Calculated properties

Si on Ga's site with added H near the interface of Al2O3 on cation-terminated In0.5Ga0.5As(001), 3.7 Å into the In0.5Ga0.5As from interface 1, its upper cation-terminated (001) face against Al2O3; r²SCAN (remark: one site in one model; the passivant doesn't stay bonded at the defect; includes a wider rearrangement of the stack; not checked against measurements); binding energy (positive if bound) relative to interstitial H 7.3 Å into the In0.5Ga0.5As (Fermi level at the VBM of In0.5Ga0.5As) 0.23 eV; binding energy (positive if bound) relative to interstitial H 7.3 Å into the In0.5Ga0.5As (Fermi level at mid-gap of In0.5Ga0.5As) 0.23 eV; binding energy (positive if bound) relative to interstitial H 7.3 Å into the In0.5Ga0.5As (Fermi level at the CBM of In0.5Ga0.5As) 0.23 eV